Within r²SCAN, monoclinic Co2Ni2PtAl5 [#10] is found to have a mean distance from the Pt site to its 14 nearest neighbours of 2.718 Å.